Computed values

[DFT (r2SCAN)] Ga2BAlN3As in Pm, monoclinic: hole mass (harmonic mean over directions) = 0.347 m_e, highest zone-centre vibration of the computed cell = 858.4 cm⁻¹
[r2SCAN+D3(BJ)-ATM] Li2PdF3Cl in Amm2, orthorhombic (remark: doubtful): hole mass (harmonic mean over directions) = 1.015 m_e
[DFT (r2SCAN)] CdCu2SiSe4 in I-42m: hole mass (harmonic mean over directions) = 0.332 m_e
[DFT (PBEsol)] CsSrInBr6 in P312, trigonal (remark: doubtful): hole mass (harmonic mean over directions) = 9.069 m_e